DFT results

## MgGeAs2 (I-42d)
RPBE results
remark: −0.10 eV on another face
adsorption energy of atomic hydrogen at the GGA-RPBE level: 0.16 eV

## CdI2-type RhTe2, orbitals: Rh Te
r2SCAN+rVV10 results
Rh s-orbital weight at EF in the free-standing layer: 0.00 %
monolayer Rh(d) PDOS fraction at EF: 31 %
Te s-orbital weight at EF in the free-standing layer: 1 %
relative Te p orbital weight at the Fermi energy of a free-standing single layer: 66 %

## KNd2CuS4 (Cmcm)
DD-r2SCANH results
remark: 4f levels left out
calculated energy band gap: 2.21 eV

## Mg3 Mo1 O6 (R3)
a search for hops corrected in HSE06 (with a learned potential, which alone relaxed some or all structures) results
O vacancy migration barrier along the lowest-energy path (HSE06): 1.51 eV

## Ge1 Mo1 Sc1 (P-62m)
r²SCAN results
mass density: 6.76 g/cm3
energy above the lowest-energy combination of other phases: 167 meV atom⁻¹
atomisation energy per atom: 4.96 eV/atom
electronic density of states at the Fermi level N(EF): 0.51 per eV per atom

## As3 Sc8 Se4 (C2/m)
r²SCAN results
mass density: 4.71 g/cm3
energy above the lowest-energy combination of other phases: 48 meV atom⁻¹
atomisation energy per atom: 5.01 eV/atom
electronic density of states at the Fermi level N(EF): 0.46 per eV per atom

## C4 F12 P2 (P21/c)
DD-r2SCANH results
calculated energy band gap: 7.81 eV

## Ir4 Si4 Sm3 (Immm)
r²SCAN results
V/N: 18.6 Å^3/atom

## SrZnGe (P63/mmc)
r²SCAN results
modulus of elasticity in shear: 41 GPa
Young's modulus of elasticity: 98 GPa

## SmGa (Fm-3m), no spin
r²SCAN results
mass density: 6.63 g/cm3
electronic density of states at the Fermi level N(EF): 1.874 per eV per atom

## Mg3 Nb6 O11 (P-3m1), neutral missing O atom, O-rich conditions
r²SCAN results
defect formation enthalpy ΔHf: 5.46 eV

## Cu2 Pt1 Sc1 (P4/mmm)
r²SCAN results
modulus of elasticity in shear: 37 GPa
Young's modulus of elasticity: 102 GPa

## F6 K2 Nb1 (P-3m1)
HSE results
calculated lowest direct bandgap: 2.46 eV
calculated electronic band gap Eg with SOC included: 2.40 eV

## Ag4 P2 S7 (C2/c)
HSE results
calculated energy band gap: 2.89 eV

## Li5Zn2Ge2 (P-3m1)
r²SCAN results
mass density: 4.03 g/cm3
energy above the lowest-energy combination of other phases: 4 meV atom⁻¹
atomisation energy per atom: 2.44 eV/atom
electronic density of states at the Fermi level N(EF): 0.13 per eV per atom

## YZr4N5 (Immm)
r²SCAN results
V/N: 12.5 Å^3/atom